Simulation summary

Task: estimate the ωB97M-V//ωB97X-D3(BJ) result for gaseous Sb(NMe2) (name: (dimethylamido)antimony) (remark: the singlet is spin-contaminated, so the true gap may differ much; a ground state's spin is unsure).
Answer: electronic energy of the singlet relative to the triplet 0.07 eV

Task: estimate the r2SCAN-D4//ωB97X-D3(BJ) result for gaseous NiI⁻ (triplet, anion of: nickel monoiodide) (remark: the singlet is spin-contaminated, so the true gap is probably about twice this; a ground state's spin is unsure).
Answer: electronic energy of the singlet relative to the triplet 0.26 eV

Task: estimate the PBE0-D3(BJ)//ωB97X-D3(BJ) result for gaseous Ir(CO)(NH3)⁺ (triplet, cation of: ammine(carbonyl)iridium) (remark: the singlet is spin-contaminated, so the true gap is probably about twice this).
Answer: electronic energy of the singlet relative to the triplet 0.24 eV

Q: What does B2GP-PLYP-D3(BJ)//ωB97X-D3(BJ) give for gaseous ZrCpMe (name: (cyclopentadienyl)(methyl)zirconium) (remark: the singlet is spin-contaminated, so the true gap is probably about twice this)?
A: The electronic energy of the singlet relative to the triplet is 0.13 eV.

Q: What does r2SCAN-D4//ωB97X-D3(BJ) give for gaseous RhCl2⁻ (triplet, anion of: rhodium dichloride) (remark: the singlet is spin-contaminated, so the true gap is probably about twice this)?
A: The electronic energy of the singlet relative to the triplet is 0.53 eV.

Task: estimate the PBE0-D3(BJ)//ωB97X-D3(BJ) result for gaseous Ir(acac)2⁺ (triplet, cation of: bis(acetylacetonato)iridium) (remark: the singlet is spin-contaminated, so the true gap is probably about twice this; an electronic state is unsure).
Answer: electronic energy of the singlet relative to the triplet 0.17 eV

Q: What does r2SCAN-D4//ωB97X-D3(BJ) give for gaseous Sn(OH)⁻ (triplet, anion of: hydroxotin) (remark: the singlet is spin-contaminated, so the true gap is probably about twice this)?
A: The electronic energy of the singlet relative to the triplet is 0.17 eV.

Q: What does B2GP-PLYP-D3(BJ)//ωB97X-D3(BJ) give for gaseous TiBr2 (name: titanium dibromide) (remark: the singlet is spin-contaminated, so the true gap is probably about twice this)?
A: The electronic energy of the singlet relative to the triplet is 0.45 eV.

Task: estimate the ωB97M-V//ωB97X-D3(BJ) result for gaseous MoOBr⁻ (triplet, anion of: bromooxomolybdenum) (remark: the singlet is spin-contaminated, so the true gap is probably about twice this; a ground state's spin is unsure).
Answer: electronic energy of the singlet relative to the triplet 0.35 eV

Q: What does B2GP-PLYP-D3(BJ)//ωB97X-D3(BJ) give for gaseous IrOF4⁻ (triplet, anion of: tetrafluorooxoiridium) (remark: the singlet is spin-contaminated, so the true gap is probably about twice this)?
A: The electronic energy of the singlet relative to the triplet is 0.27 eV.

Task: estimate the r2SCAN-D4//ωB97X-D3(BJ) result for gaseous Zr(OEt)⁻ (triplet, anion of: ethoxozirconium) (remark: the singlet is spin-contaminated, so the true gap is probably about twice this).
Answer: electronic energy of the singlet relative to the triplet 0.15 eV

Task: estimate the PBE0-D3(BJ)//ωB97X-D3(BJ) result for gaseous Ge(NMe2)⁻ (triplet, anion of: (dimethylamido)germanium) (remark: the singlet is spin-contaminated, so the true gap may differ much; a ground state's spin is unsure).
Answer: electronic energy of the singlet relative to the triplet 0.16 eV

Q: What does r2SCAN-D4//ωB97X-D3(BJ) give for gaseous RuHF2⁺ (triplet, cation of: difluorohydridoruthenium) (remark: the singlet is spin-contaminated, so the true gap is probably about twice this)?
A: The electronic energy of the singlet relative to the triplet is 0.35 eV.

Task: estimate the PBE0-D3(BJ)//ωB97X-D3(BJ) result for gaseous RhBr2⁻ (triplet, anion of: rhodium dibromide) (remark: the singlet is spin-contaminated, so the true gap is probably about twice this).
Answer: electronic energy of the singlet relative to the triplet 0.40 eV

Task: estimate the B2GP-PLYP-D3(BJ)//ωB97X-D3(BJ) result for gaseous Ni(dmap)⁺ (triplet, cation of: (1-dimethylamino-2-propoxo)nickel) (remark: the singlet is spin-contaminated, so the true gap may differ much).
Answer: electronic energy of the singlet relative to the triplet 0.33 eV

Task: estimate the B2GP-PLYP-D3(BJ)//ωB97X-D3(BJ) result for gaseous Ir(MeCp)(CO) (name: carbonyl(methylcyclopentadienyl)iridium) (remark: the singlet is spin-contaminated, so the true gap may differ much; a ground state's spin is unsure).
Answer: electronic energy of the singlet relative to the triplet 0.00 eV

Task: estimate the r2SCAN-D4//ωB97X-D3(BJ) result for gaseous Sn(dmamp)⁻ (triplet, rearranged, anion of: (1-dimethylamino-2-methyl-2-propoxo)tin) (remark: the singlet is spin-contaminated, so the true gap is probably about twice this).
Answer: electronic energy of the singlet relative to the triplet 0.19 eV

Task: estimate the r2SCAN-D4//ωB97X-D3(BJ) result for gaseous TiCl⁻ (triplet, anion of: titanium monochloride) (remark: the singlet is spin-contaminated, so the true gap is probably about twice this).
Answer: electronic energy of the singlet relative to the triplet 0.51 eV

Task: estimate the PBE0-D3(BJ)//ωB97X-D3(BJ) result for gaseous NbH3 (name: niobium trihydride) (remark: the singlet is spin-contaminated, so the true gap is probably about twice this; a structure keeps a stray imaginary mode).
Answer: electronic energy of the singlet relative to the triplet 0.31 eV

Q: What does PBE0-D3(BJ)//ωB97X-D3(BJ) give for gaseous IrClBr⁻ (triplet, anion of: bromochloroiridium) (remark: the singlet is spin-contaminated, so the true gap is probably about twice this)?
A: The electronic energy of the singlet relative to the triplet is 0.39 eV.

Q: What does ωB97M-V//ωB97X-D3(BJ) give for gaseous Ge(SiH3)⁻ (triplet, anion of: (silyl)germanium) (remark: the singlet is spin-contaminated, so the true gap is probably about twice this)?
A: The electronic energy of the singlet relative to the triplet is 0.22 eV.

Q: What does r2SCAN-D4//ωB97X-D3(BJ) give for gaseous MoCl4I⁻ (triplet, anion of: tetrachloroiodomolybdenum) (remark: the singlet is spin-contaminated, so the true gap is probably about twice this)?
A: The electronic energy of the singlet relative to the triplet is 0.37 eV.

Task: estimate the B2GP-PLYP-D3(BJ)//ωB97X-D3(BJ) result for gaseous ZrI⁻ (triplet, anion of: zirconium monoiodide) (remark: the singlet is spin-contaminated, so the true gap is probably about twice this; spin-contaminated).
Answer: electronic energy of the singlet relative to the triplet 0.34 eV

Q: What does ωB97M-V//ωB97X-D3(BJ) give for gaseous MoO(OH)⁺ (triplet, cation of: hydroxooxomolybdenum) (remark: the singlet is spin-contaminated, so the true gap is probably about twice this)?
A: The electronic energy of the singlet relative to the triplet is 0.34 eV.